DFT results

Formula, System, Theory, Remark, Result
α-cristobalite SiO2(101) with 4.9 single silanols per nm², "surface O atom (bonded to Si; accepting an H bond from N, accepting an H bond from O; 0.5 Å below the adsorbate-free surface's top heavy atom) beside reacted Zr(NEt2)4 (turned into C16H42N4Zr (with H2 from the slab, on O)), coverage 0.61 per nm²", HSE06 ΔSCF on r2SCAN+rVV10 geometries, "its lab check passed, but had no case like this; other products may be lower", binding energy Eb of the oxygen 1s level with respect to the vacuum level of the surface without adsorbates (calibrated to one measured line) 535.17 eV; O 1s BE shift from the substrate signal -2.78 eV
monoclinic HfO2(-111) hydroxylated to 2.3 bridged and 2.3 terminal OH groups/nm², "surface O atom (bonded to 2 Hf, and to Hf of the adsorbate; 0.6 Å below the adsorbate-free surface's top heavy atom) beside the adsorbed product of the step (O)2Hf(NMe2)2* + H2O → (O)2Hf(NMe2)(OH)* + HNMe2 (earlier: Hf(NMe2)4 binds at O-H and loses NMe2 as HNMe2, then the grafted group loses NMe2 as HNMe2 to another O-H), surface concentration Γ = 0.76 nm⁻²", r2SCAN ΔSCF on r2SCAN+rVV10 geometries, "its lab check passed, but had no case like this; the product may have lower forms", binding energy Eb of the oxygen 1s level with respect to the vacuum level of the surface without adsorbates (calibrated to one measured line) 535.31 eV; O 1s BE shift from the substrate signal 0.11 eV; initial-state contribution to the O 1s core-level shift relative to the substrate peak -0.06 eV; screening component of the substrate-referenced oxygen 1s binding-energy shift 0.17 eV
hydroxylated α-Al2O3 (0001) facet with bridge-bonded OH at a surface concentration of 15.3/nm², "O atom (in C6H17HfN2O; bonded to H and Hf; accepting an H bond from O) of the adsorbed product of the step O-Hf(NEtMe)3* + H2O → O-Hf(NEtMe)2(OH)* + HNEtMe (earlier: Hf(NEtMe)4 binds at O-H and loses NEtMe as HNEtMe), surface concentration Γ = 0.73 nm⁻²", r2SCAN ΔSCF on r2SCAN+rVV10 geometries, "its lab check passed, but had no case like this; the product may have lower forms", binding energy Eb of the oxygen 1s level with respect to the vacuum level of the surface without adsorbates (calibrated to one measured line) 535.14 eV; O 1s BE shift from the substrate signal 0.90 eV; initial-state contribution to the O 1s core-level shift relative to the substrate peak 0.43 eV; screening component of the substrate-referenced oxygen 1s binding-energy shift 0.47 eV